Simulation summary

Calculations on Fe25Mo4 (I-43m) with DFT-r2SCAN yield a density of 8.25 g/cm³.
Calculations on Ni2K2TeO6 (C2/m) with r2SCAN+U yield a Curie Weiss temperature of 3.5 K.
Calculations on InNiNaCl6 (P-31c) with r2SCAN+U yield an effective density of valence states at 300 K of 1.2e+21 per cm³, a distance to the next valence band of its spin of 0.00 eV and a distance to the valence top of the other spin of 0.12 eV.
With DFT-r2SCAN, we obtain for BaIrGa (P63/mmc) an interband ε2 (3 eV) of 8.6 and an interband ε2 (5 eV) of 2.8.
With DFT-r2SCAN, we obtain for Os2NbLu (P4/mmm) a mean Bader charge (Lu) of 1.52 e, a mean Bader charge (Nb) of 1.43 e and a mean Bader charge (Os) of -1.48 e.
Calculations on NbTl2I4Br2 (C2/m) with r2SCAN+rVV10 yield a hole mass (at 11° from a) of 1.7 m_e, a hole mass (along b) of 2.8 m_e and a hole mass (at 11° from the normal to the ab plane) of 4.8 m_e.
With DFT-r2SCAN, we obtain for Pd2MgBa (R-3m) (remark: metallic, and in good metals electrons carry most of the heat) a bulk over shear modulus of 2.03, a longitudinal sound speed of 3.41 km/s, a transverse sound speed of 1.86 km/s, a mean sound speed of 2.08 km/s, a Debye temperature of 211 K and a minimum lattice thermal conductivity of 0.46 W/(m K).
With r2SCAN shifted to the HSE06 gap, we obtain for AlYS3 (R-3) a refractive index at 589 nm (across c) of 2.61 and a refractive index at 589 nm (along c) of 2.62.
Calculations on NiY2Te (Cmcm) with DFT-r2SCAN yield a formation energy of -0.92 eV per atom.
Calculations on Ru4Sr5O15 (P-3c1) with DFT-r2SCAN yield a formation energy of -2.08 eV per atom.
With DFT-r2SCAN, we obtain for AlCoY4 (C2/c) a computed band gap of 0.00 eV.
Calculations on Pd11Zr9 (I4/m) with DFT-r2SCAN yield a unscreened plasma energy of free electrons of 2.32 eV, a lowest plasmon of 12.16 eV, a plasmonic quality −ε1/ε2 at 633 nm of 0.08, a sunlight absorbed by an opaque piece of 44 %, a daylight through a 10 nm film of 34 % and a width of hyperbolic range of 0.00 eV.
Calculations on CeEuAl3O7 (Cmm2) with r2SCAN+U yield a magnetic moment of 0.67 μB per atom.
Calculations on magnesium orthogermanate (Pnma) with DFT-r2SCAN yield a distance to the next valence band of 0.00 eV.
With DFT-HSE06, we obtain for K3FrS2 (Pmc21) a computed band gap of 3.09 eV.
With r2SCAN+rVV10, we obtain for NaSeO2 (P2/c) a nearest neighbours (Se–O) of 1.68 Å and a nearest neighbours (Na–O) of 2.32 Å.
With r2SCAN+rVV10, we obtain for Sr6AsP2I3 (C2/m) a mean Bader charge (Sr) of 1.45 e, a mean Bader charge (As) of -2.02 e, a mean Bader charge (P) of -2.05 e and a mean Bader charge (I) of -0.86 e.
With DFT-HSE06, we obtain for MnBrF (P21/m) a sizes of the largest moments within atomic spheres (Mn) of 4.21 μB.
Calculations on InPt2Ca6 (Immm) with DFT-r2SCAN yield an elastic constant (C44) of 18.8 GPa, an elastic constant (C55) of 17.8 GPa and an elastic constant (C66) of 21.8 GPa.
With r2SCAN+rVV10, we obtain for Sc5Sb4Te (I4/m) a nearest neighbours (Sc–Sb) of 2.89 Å and a nearest neighbours (Sc–Te) of 2.93 Å.
Calculations on Y3AuAl3Sn2 (P-62m) with DFT-r2SCAN yield an absorption of a small sphere in water (400 to 700 nm) of 12 μm²/μm³ and an absorption of a small sphere in water (700 to 1350 nm) of 4.2 μm²/μm³.
Calculations on Zn2Pd8Se (Immm) with DFT-r2SCAN yield a nearest neighbours (Pd–Se) of 2.42 Å, a nearest neighbours (Pd–Zn) of 2.66 Å and a nearest neighbours (Pd–Pd) of 2.68 Å.
With DFT-r2SCAN, we obtain for Pt3Y2Ca2 (R-3m) a volume of 23.7 Å³ per atom.
Calculations on GaZn2AuBa (Imm2) with DFT-r2SCAN yield a states at the Fermi level of 0.43 per eV per atom.
With DFT-r2SCAN, we obtain for BaSrCu3CmO7 (Pmm2) a volume of 13.1 Å³ per atom.
Calculations on HoO2H2Cl (P21/m) with r2SCAN+rVV10 yield a field gradient Vzz (Cl) of -4.73 ×10²¹ V/m², a field gradient's asymmetry (Cl) of 0.52, a quadrupole coupling size (Cl) of 9.33 MHz and a highest NQR line (Cl) of 4.87 MHz.
With DFT-r2SCAN, we obtain for Na2Li2SeS (P4mm) an energy above hull of 13 meV/atom, a cohesive energy of 3.17 eV/atom and a density of 2.53 g/cm³.
With r2SCAN+U shifted to the HSE06 gap, we obtain for NiGdKO3 (Cmcm) a refractive index at 589 nm (along a) of 1.92, a refractive index at 589 nm (along b) of 1.78 and a refractive index at 589 nm (along c) of 1.97.
With r2SCAN+U, we obtain for Co3La4O10 (P21/c) a magnetisation of 0.28 T and a spin polarisation at Fermi level of 100 %.
With r2SCAN+SOC, we obtain for TiUO5 (C2/c) a valence spin splitting of 0.00 meV, a valence spin splitting coefficient α of 0.00 eV Å, a conduction spin splitting of 0.00 meV and a conduction spin splitting coefficient α of 0.00 eV Å.
Calculations on Au5Ge2Sb2 (C2/m) with DFT-r2SCAN yield a colour CIELAB (L*) of 84, a colour CIELAB (a*) of 1, a colour CIELAB (b*) of 4 and a colour CIELAB (C*) of 4.
With DFT-r2SCAN, we obtain for Tb2LaNa3S6 (C2/m) an electrons per atom (filled shells, La 5d) of 1.8, an electrons per atom (filled shells, La 4f) of 0.2, a band centre from the valence band top (filled shells, La 4f) of -0.81 eV, an electrons per atom (filled shells, Tb 5d) of 1.8, an electrons per atom (filled shells, S 3p) of 4.9 and a band centre from the valence band top (filled shells, S 3p) of -1.31 eV.